Calculated properties

ωB97X-D3(BJ) gives the prereaction complex for the ligand exchange TiH2Br2(g) + BH3(g) → TiH3Br(g) + BH2Br(g) (singlet) a r(Ti–Br) of the scissile bond of 2.32 Å, a Mayer bond order of the Ti–Br bond broken in the reaction of 1.19, a r(B–H) of the scissile bond of 1.28 Å, a Mayer bond order of the B–H bond broken in the reaction of 0.62, a Ti-H internuclear distance for the bond formed in going from reactants to products of 1.88 Å and a Mayer bond order of the new Ti–H bond made by the reaction of 0.34. ωB97X-D3(BJ) gives the Ti(NH2)2Br2···NH3 precursor complex on the gas-phase protolysis pathway to Ti(NH2)3Br + HBr (singlet) a r(Ti–Br) of the scissile bond of 2.42 Å, a Mayer bond order of the Ti–Br bond broken in the reaction of 0.94, a r(H–N) of the scissile bond of 1.02 Å, a Mayer bond order of the H–N bond broken in the reaction of 0.96, a Ti-N internuclear distance for the bond formed in going from reactants to products of 2.32 Å and a Mayer bond order of the new Ti–N bond made by the reaction of 0.34.